{"compound": "FeI3O9", "space_group": "P63", "system": "+2.4% uniaxial strain along [0001], other dimensions held", "method": "GGA-PBE", "remark": "not the ground state; doubtful", "magnetic moment [Bohr magnetons per atom]": 0.38}
{"compound": "Co3Ag", "space_group": "I4/mmm, No. 139", "system": "FM ordering", "method": "GGA-PBE", "magnetic moment [Bohr magnetons per atom]": 1.30}